{"formula": "gaseous TiH2", "case": "name: titanium dihydride", "xc": "binary-encounter-Bethe (BEB) theory on G0W0 levels//ωB97X-D3(BJ)", "remark": "not checked against measurements", "electron-impact ionization rate constant (Maxwellian EEDF, T_e = 2 eV) [m³/s]": 4.9e-16, "electron-impact ionization rate constant (Maxwellian EEDF, T_e = 3 eV) [m³/s]": 3e-15, "electron-impact ionization rate constant (Maxwellian EEDF, T_e = 5 eV) [m³/s]": 1.4e-14, "electron-impact ionization rate constant (Maxwellian EEDF, T_e = 10 eV) [m³/s]": 5.6e-14}
{"formula": "gaseous TiCl3(OAc)", "case": "name: (acetato)trichlorotitanium", "xc": "binary-encounter-Bethe (BEB) theory on G0W0 levels//ωB97X-D3(BJ)", "remark": "not checked against measurements", "electron-impact ionization rate constant (Maxwellian EEDF, T_e = 2 eV) [m³/s]": 3e-16, "electron-impact ionization rate constant (Maxwellian EEDF, T_e = 3 eV) [m³/s]": 3.1e-15, "electron-impact ionization rate constant (Maxwellian EEDF, T_e = 5 eV) [m³/s]": 2.4e-14, "electron-impact ionization rate constant (Maxwellian EEDF, T_e = 10 eV) [m³/s]": 1.3e-13}
{"formula": "gaseous TaF5(OH2)", "case": "name: aquapentafluorotantalum", "xc": "binary-encounter-Bethe (BEB) theory on Hartree-Fock orbitals with an ωB97M-V threshold", "remark": "not checked against measurements", "electron-impact ionization rate constant (Maxwellian EEDF, T_e = 2 eV) [m³/s]": 1.1e-17, "electron-impact ionization rate constant (Maxwellian EEDF, T_e = 3 eV) [m³/s]": 2.5e-16}
{"formula": "gaseous GeMeBr", "case": "name: bromo(methyl)germanium", "xc": "binary-encounter-Bethe (BEB) theory on G0W0 levels//ωB97X-D3(BJ)", "remark": "not checked against measurements", "electron-impact ionization rate constant (Maxwellian EEDF, T_e = 2 eV) [m³/s]": 5.3e-16, "electron-impact ionization rate constant (Maxwellian EEDF, T_e = 3 eV) [m³/s]": 3.8e-15, "electron-impact ionization rate constant (Maxwellian EEDF, T_e = 5 eV) [m³/s]": 2.2e-14, "electron-impact ionization rate constant (Maxwellian EEDF, T_e = 10 eV) [m³/s]": 9.9e-14}
{"formula": "gaseous SiH2(PMe3)", "case": "name: dihydrido(trimethylphosphine)silicon", "xc": "binary-encounter-Bethe (BEB) theory on G0W0 levels//ωB97X-D3(BJ)", "remark": "not checked against measurements", "electron-impact ionization rate constant (Maxwellian EEDF, T_e = 2 eV) [m³/s]": 1.4e-15, "electron-impact ionization rate constant (Maxwellian EEDF, T_e = 3 eV) [m³/s]": 7.6e-15, "electron-impact ionization rate constant (Maxwellian EEDF, T_e = 5 eV) [m³/s]": 3.7e-14, "electron-impact ionization rate constant (Maxwellian EEDF, T_e = 10 eV) [m³/s]": 1.6e-13}
{"formula": "gaseous Pt(O2CH)2", "case": "name: bis(formato)platinum", "xc": "binary-encounter-Bethe (BEB) theory on G0W0 levels//ωB97X-D3(BJ)", "remark": "not checked against measurements", "electron-impact ionization rate constant (Maxwellian EEDF, T_e = 2 eV) [m³/s]": 4e-16, "electron-impact ionization rate constant (Maxwellian EEDF, T_e = 3 eV) [m³/s]": 3.2e-15, "electron-impact ionization rate constant (Maxwellian EEDF, T_e = 5 eV) [m³/s]": 2e-14, "electron-impact ionization rate constant (Maxwellian EEDF, T_e = 10 eV) [m³/s]": 1.1e-13}
{"formula": "gaseous Hf(NMe2)3(OAc)", "case": "name: (acetato)tris(dimethylamido)hafnium", "xc": "binary-encounter-Bethe (BEB) theory on Hartree-Fock orbitals with an ωB97M-V threshold", "remark": "not checked against measurements", "electron-impact ionization rate constant (Maxwellian EEDF, T_e = 2 eV) [m³/s]": 1e-15, "electron-impact ionization rate constant (Maxwellian EEDF, T_e = 3 eV) [m³/s]": 6.8e-15, "electron-impact ionization rate constant (Maxwellian EEDF, T_e = 5 eV) [m³/s]": 4.2e-14, "electron-impact ionization rate constant (Maxwellian EEDF, T_e = 10 eV) [m³/s]": 2.2e-13}
{"formula": "gaseous GaCl2(OiPr)", "case": "name: dichloro(isopropoxo)gallium", "xc": "binary-encounter-Bethe (BEB) theory on G0W0 levels//ωB97X-D3(BJ)", "remark": "not checked against measurements", "electron-impact ionization rate constant (Maxwellian EEDF, T_e = 2 eV) [m³/s]": 2.8e-16, "electron-impact ionization rate constant (Maxwellian EEDF, T_e = 3 eV) [m³/s]": 2.9e-15, "electron-impact ionization rate constant (Maxwellian EEDF, T_e = 5 eV) [m³/s]": 2.2e-14, "electron-impact ionization rate constant (Maxwellian EEDF, T_e = 10 eV) [m³/s]": 1.2e-13}
{"formula": "gaseous Mo(CO)(PMe3)", "case": "name: carbonyl(trimethylphosphine)molybdenum", "xc": "binary-encounter-Bethe (BEB) theory on G0W0 levels//ωB97X-D3(BJ)", "remark": "not checked against measurements", "electron-impact ionization rate constant (Maxwellian EEDF, T_e = 2 eV) [m³/s]": 3.6e-15, "electron-impact ionization rate constant (Maxwellian EEDF, T_e = 3 eV) [m³/s]": 1.6e-14, "electron-impact ionization rate constant (Maxwellian EEDF, T_e = 5 eV) [m³/s]": 6.3e-14, "electron-impact ionization rate constant (Maxwellian EEDF, T_e = 10 eV) [m³/s]": 2.4e-13}
{"formula": "gaseous NbO2(OH)", "case": "name: hydroxodioxoniobium", "xc": "binary-encounter-Bethe (BEB) theory on G0W0 levels//ωB97X-D3(BJ)", "remark": "not checked against measurements", "electron-impact ionization rate constant (Maxwellian EEDF, T_e = 2 eV) [m³/s]": 1.7e-16, "electron-impact ionization rate constant (Maxwellian EEDF, T_e = 3 eV) [m³/s]": 1.6e-15, "electron-impact ionization rate constant (Maxwellian EEDF, T_e = 5 eV) [m³/s]": 1.2e-14, "electron-impact ionization rate constant (Maxwellian EEDF, T_e = 10 eV) [m³/s]": 6.3e-14}
{"formula": "gaseous SnH3Me", "case": "name: trihydrido(methyl)tin", "xc": "binary-encounter-Bethe (BEB) theory on G0W0 levels//ωB97X-D3(BJ)", "remark": "not checked against measurements", "electron-impact ionization rate constant (Maxwellian EEDF, T_e = 2 eV) [m³/s]": 2.1e-16, "electron-impact ionization rate constant (Maxwellian EEDF, T_e = 3 eV) [m³/s]": 1.9e-15, "electron-impact ionization rate constant (Maxwellian EEDF, T_e = 5 eV) [m³/s]": 1.3e-14, "electron-impact ionization rate constant (Maxwellian EEDF, T_e = 10 eV) [m³/s]": 6.7e-14}
{"formula": "gaseous NHF", "case": "name: fluorohydridonitrogen", "xc": "binary-encounter-Bethe (BEB) theory on G0W0 levels//ωB97X-D3(BJ)", "remark": "not checked against measurements", "electron-impact ionization rate constant (Maxwellian EEDF, T_e = 2 eV) [m³/s]": 2.1e-17, "electron-impact ionization rate constant (Maxwellian EEDF, T_e = 3 eV) [m³/s]": 2.6e-16, "electron-impact ionization rate constant (Maxwellian EEDF, T_e = 5 eV) [m³/s]": 2.3e-15, "electron-impact ionization rate constant (Maxwellian EEDF, T_e = 10 eV) [m³/s]": 1.6e-14}
{"formula": "gaseous Mg(OH)(OMe)", "case": "name: hydroxo(methoxo)magnesium", "xc": "binary-encounter-Bethe (BEB) theory on G0W0 levels//ωB97X-D3(BJ)", "remark": "not checked against measurements", "electron-impact ionization rate constant (Maxwellian EEDF, T_e = 2 eV) [m³/s]": 2.7e-16, "electron-impact ionization rate constant (Maxwellian EEDF, T_e = 3 eV) [m³/s]": 2.1e-15, "electron-impact ionization rate constant (Maxwellian EEDF, T_e = 5 eV) [m³/s]": 1.4e-14, "electron-impact ionization rate constant (Maxwellian EEDF, T_e = 10 eV) [m³/s]": 6.8e-14}
{"formula": "gaseous RhH(CO)", "case": "name: carbonylhydridorhodium", "xc": "binary-encounter-Bethe (BEB) theory on G0W0 levels//ωB97X-D3(BJ)", "remark": "not checked against measurements", "electron-impact ionization rate constant (Maxwellian EEDF, T_e = 2 eV) [m³/s]": 6.9e-16, "electron-impact ionization rate constant (Maxwellian EEDF, T_e = 3 eV) [m³/s]": 4.1e-15, "electron-impact ionization rate constant (Maxwellian EEDF, T_e = 5 eV) [m³/s]": 2e-14, "electron-impact ionization rate constant (Maxwellian EEDF, T_e = 10 eV) [m³/s]": 8.6e-14}
{"formula": "gaseous BOI", "case": "name: iodooxoboron", "xc": "binary-encounter-Bethe (BEB) theory on G0W0 levels//ωB97X-D3(BJ)", "remark": "not checked against measurements", "electron-impact ionization rate constant (Maxwellian EEDF, T_e = 2 eV) [m³/s]": 1.5e-16, "electron-impact ionization rate constant (Maxwellian EEDF, T_e = 3 eV) [m³/s]": 1.4e-15, "electron-impact ionization rate constant (Maxwellian EEDF, T_e = 5 eV) [m³/s]": 1e-14, "electron-impact ionization rate constant (Maxwellian EEDF, T_e = 10 eV) [m³/s]": 5.4e-14}
{"formula": "gaseous Nb(SiMe3)Cl4", "case": "name: tetrachloro(trimethylsilyl)niobium", "xc": "binary-encounter-Bethe (BEB) theory on G0W0 levels//ωB97X-D3(BJ)", "remark": "not checked against measurements", "electron-impact ionization rate constant (Maxwellian EEDF, T_e = 2 eV) [m³/s]": 7.4e-16, "electron-impact ionization rate constant (Maxwellian EEDF, T_e = 3 eV) [m³/s]": 6.5e-15, "electron-impact ionization rate constant (Maxwellian EEDF, T_e = 5 eV) [m³/s]": 4.4e-14, "electron-impact ionization rate constant (Maxwellian EEDF, T_e = 10 eV) [m³/s]": 2.3e-13}
{"formula": "gaseous CrOBr", "case": "name: bromooxochromium", "xc": "binary-encounter-Bethe (BEB) theory on G0W0 levels//ωB97X-D3(BJ)", "remark": "not checked against measurements", "electron-impact ionization rate constant (Maxwellian EEDF, T_e = 2 eV) [m³/s]": 2.5e-16, "electron-impact ionization rate constant (Maxwellian EEDF, T_e = 3 eV) [m³/s]": 2.1e-15, "electron-impact ionization rate constant (Maxwellian EEDF, T_e = 5 eV) [m³/s]": 1.3e-14, "electron-impact ionization rate constant (Maxwellian EEDF, T_e = 10 eV) [m³/s]": 6.7e-14}
{"formula": "gaseous GeCl(OH)3", "case": "name: chlorotrihydroxygermane", "xc": "binary-encounter-Bethe (BEB) theory on G0W0 levels//ωB97X-D3(BJ)", "remark": "not checked against measurements", "electron-impact ionization rate constant (Maxwellian EEDF, T_e = 2 eV) [m³/s]": 1.2e-16, "electron-impact ionization rate constant (Maxwellian EEDF, T_e = 3 eV) [m³/s]": 1.4e-15, "electron-impact ionization rate constant (Maxwellian EEDF, T_e = 5 eV) [m³/s]": 1.1e-14, "electron-impact ionization rate constant (Maxwellian EEDF, T_e = 10 eV) [m³/s]": 6.9e-14}
{"formula": "gaseous HfBr(NMe2)", "case": "name: bromo(dimethylamido)hafnium", "xc": "binary-encounter-Bethe (BEB) theory on G0W0 levels//ωB97X-D3(BJ)", "remark": "not checked against measurements; the spin-orbit correction may lower a closed shell slightly too much", "electron-impact ionization rate constant (Maxwellian EEDF, T_e = 2 eV) [m³/s]": 2e-15, "electron-impact ionization rate constant (Maxwellian EEDF, T_e = 3 eV) [m³/s]": 9.8e-15, "electron-impact ionization rate constant (Maxwellian EEDF, T_e = 5 eV) [m³/s]": 4.3e-14, "electron-impact ionization rate constant (Maxwellian EEDF, T_e = 10 eV) [m³/s]": 1.7e-13}
{"formula": "gaseous LaCl2(NCO)", "case": "name: dichloro(isocyanato)lanthanum", "xc": "binary-encounter-Bethe (BEB) theory on G0W0 levels//ωB97X-D3(BJ)", "remark": "not checked against measurements", "electron-impact ionization rate constant (Maxwellian EEDF, T_e = 2 eV) [m³/s]": 3.6e-16, "electron-impact ionization rate constant (Maxwellian EEDF, T_e = 3 eV) [m³/s]": 3.4e-15, "electron-impact ionization rate constant (Maxwellian EEDF, T_e = 5 eV) [m³/s]": 2.3e-14, "electron-impact ionization rate constant (Maxwellian EEDF, T_e = 10 eV) [m³/s]": 1.2e-13}
{"formula": "gaseous i-C3F7CN", "case": "name: heptafluoroisobutyronitrile", "xc": "binary-encounter-Bethe (BEB) theory on G0W0 levels//ωB97X-D3(BJ)", "remark": "not checked against measurements", "electron-impact ionization rate constant (Maxwellian EEDF, T_e = 2 eV) [m³/s]": 3.3e-17, "electron-impact ionization rate constant (Maxwellian EEDF, T_e = 3 eV) [m³/s]": 5.6e-16, "electron-impact ionization rate constant (Maxwellian EEDF, T_e = 5 eV) [m³/s]": 6.7e-15, "electron-impact ionization rate constant (Maxwellian EEDF, T_e = 10 eV) [m³/s]": 5.7e-14}
{"formula": "gaseous Cu(allyl)", "case": "name: (allyl)copper", "xc": "binary-encounter-Bethe (BEB) theory on G0W0 levels//ωB97X-D3(BJ)", "remark": "not checked against measurements", "electron-impact ionization rate constant (Maxwellian EEDF, T_e = 2 eV) [m³/s]": 6.3e-16, "electron-impact ionization rate constant (Maxwellian EEDF, T_e = 3 eV) [m³/s]": 3.8e-15, "electron-impact ionization rate constant (Maxwellian EEDF, T_e = 5 eV) [m³/s]": 2e-14, "electron-impact ionization rate constant (Maxwellian EEDF, T_e = 10 eV) [m³/s]": 9.1e-14}
{"formula": "gaseous IrCl(CO)", "case": "name: carbonylchloroiridium", "xc": "binary-encounter-Bethe (BEB) theory on G0W0 levels//ωB97X-D3(BJ)", "remark": "not checked against measurements", "electron-impact ionization rate constant (Maxwellian EEDF, T_e = 2 eV) [m³/s]": 3.9e-16, "electron-impact ionization rate constant (Maxwellian EEDF, T_e = 3 eV) [m³/s]": 3.1e-15, "electron-impact ionization rate constant (Maxwellian EEDF, T_e = 5 eV) [m³/s]": 1.9e-14, "electron-impact ionization rate constant (Maxwellian EEDF, T_e = 10 eV) [m³/s]": 9.4e-14}
{"formula": "gaseous P(NH2)2", "case": "name: diamidophosphorus", "xc": "binary-encounter-Bethe (BEB) theory on G0W0 levels//ωB97X-D3(BJ)", "remark": "not checked against measurements", "electron-impact ionization rate constant (Maxwellian EEDF, T_e = 2 eV) [m³/s]": 7.5e-16, "electron-impact ionization rate constant (Maxwellian EEDF, T_e = 3 eV) [m³/s]": 3.9e-15, "electron-impact ionization rate constant (Maxwellian EEDF, T_e = 5 eV) [m³/s]": 1.9e-14, "electron-impact ionization rate constant (Maxwellian EEDF, T_e = 10 eV) [m³/s]": 7.8e-14}
{"formula": "gaseous IrH(CO)3", "case": "name: tricarbonylhydridoiridium", "xc": "binary-encounter-Bethe (BEB) theory on G0W0 levels//ωB97X-D3(BJ)", "remark": "not checked against measurements", "electron-impact ionization rate constant (Maxwellian EEDF, T_e = 2 eV) [m³/s]": 6.1e-16, "electron-impact ionization rate constant (Maxwellian EEDF, T_e = 3 eV) [m³/s]": 4e-15, "electron-impact ionization rate constant (Maxwellian EEDF, T_e = 5 eV) [m³/s]": 2.3e-14, "electron-impact ionization rate constant (Maxwellian EEDF, T_e = 10 eV) [m³/s]": 1.1e-13}
{"formula": "gaseous EtPO3H2", "case": "name: ethylphosphonic acid", "xc": "binary-encounter-Bethe (BEB) theory on G0W0 levels//ωB97X-D3(BJ)", "remark": "not checked against measurements", "electron-impact ionization rate constant (Maxwellian EEDF, T_e = 2 eV) [m³/s]": 1.5e-16, "electron-impact ionization rate constant (Maxwellian EEDF, T_e = 3 eV) [m³/s]": 1.6e-15, "electron-impact ionization rate constant (Maxwellian EEDF, T_e = 5 eV) [m³/s]": 1.3e-14, "electron-impact ionization rate constant (Maxwellian EEDF, T_e = 10 eV) [m³/s]": 8.1e-14}
{"formula": "gaseous phenol", "xc": "binary-encounter-Bethe (BEB) theory on G0W0 levels//ωB97X-D3(BJ)", "remark": "not checked against measurements", "electron-impact ionization rate constant (Maxwellian EEDF, T_e = 2 eV) [m³/s]": 5.3e-16, "electron-impact ionization rate constant (Maxwellian EEDF, T_e = 3 eV) [m³/s]": 3.7e-15, "electron-impact ionization rate constant (Maxwellian EEDF, T_e = 5 eV) [m³/s]": 2.2e-14, "electron-impact ionization rate constant (Maxwellian EEDF, T_e = 10 eV) [m³/s]": 1.1e-13}
{"formula": "gaseous W(OMe)", "case": "name: methoxotungsten", "xc": "binary-encounter-Bethe (BEB) theory on G0W0 levels//ωB97X-D3(BJ)", "remark": "not checked against measurements; a ground state's spin is unsure", "electron-impact ionization rate constant (Maxwellian EEDF, T_e = 2 eV) [m³/s]": 1.8e-15, "electron-impact ionization rate constant (Maxwellian EEDF, T_e = 3 eV) [m³/s]": 8.2e-15, "electron-impact ionization rate constant (Maxwellian EEDF, T_e = 5 eV) [m³/s]": 3.3e-14, "electron-impact ionization rate constant (Maxwellian EEDF, T_e = 10 eV) [m³/s]": 1.2e-13}
{"formula": "gaseous Ti(O)H2", "case": "name: dihydridooxotitanium", "xc": "binary-encounter-Bethe (BEB) theory on G0W0 levels//ωB97X-D3(BJ)", "remark": "not checked against measurements", "electron-impact ionization rate constant (Maxwellian EEDF, T_e = 2 eV) [m³/s]": 1.7e-16, "electron-impact ionization rate constant (Maxwellian EEDF, T_e = 3 eV) [m³/s]": 1.5e-15, "electron-impact ionization rate constant (Maxwellian EEDF, T_e = 5 eV) [m³/s]": 9.8e-15, "electron-impact ionization rate constant (Maxwellian EEDF, T_e = 10 eV) [m³/s]": 4.8e-14}
{"formula": "gaseous Mg(NH2)(NEtMe)", "case": "name: amido(ethylmethylamido)magnesium", "xc": "binary-encounter-Bethe (BEB) theory on G0W0 levels//ωB97X-D3(BJ)", "remark": "not checked against measurements", "electron-impact ionization rate constant (Maxwellian EEDF, T_e = 2 eV) [m³/s]": 9.1e-16, "electron-impact ionization rate constant (Maxwellian EEDF, T_e = 3 eV) [m³/s]": 5.5e-15, "electron-impact ionization rate constant (Maxwellian EEDF, T_e = 5 eV) [m³/s]": 3e-14, "electron-impact ionization rate constant (Maxwellian EEDF, T_e = 10 eV) [m³/s]": 1.4e-13}
{"formula": "gaseous GeMe3I", "case": "name: iodotrimethylgermane", "xc": "binary-encounter-Bethe (BEB) theory on G0W0 levels//ωB97X-D3(BJ)", "remark": "not checked against measurements", "electron-impact ionization rate constant (Maxwellian EEDF, T_e = 2 eV) [m³/s]": 7.7e-16, "electron-impact ionization rate constant (Maxwellian EEDF, T_e = 3 eV) [m³/s]": 5.6e-15, "electron-impact ionization rate constant (Maxwellian EEDF, T_e = 5 eV) [m³/s]": 3.3e-14, "electron-impact ionization rate constant (Maxwellian EEDF, T_e = 10 eV) [m³/s]": 1.5e-13}
{"formula": "gaseous Ga(EtCp)", "case": "name: (ethylcyclopentadienyl)gallium", "xc": "binary-encounter-Bethe (BEB) theory on G0W0 levels//ωB97X-D3(BJ)", "remark": "not checked against measurements", "electron-impact ionization rate constant (Maxwellian EEDF, T_e = 2 eV) [m³/s]": 1e-15, "electron-impact ionization rate constant (Maxwellian EEDF, T_e = 3 eV) [m³/s]": 6.4e-15, "electron-impact ionization rate constant (Maxwellian EEDF, T_e = 5 eV) [m³/s]": 3.5e-14, "electron-impact ionization rate constant (Maxwellian EEDF, T_e = 10 eV) [m³/s]": 1.6e-13}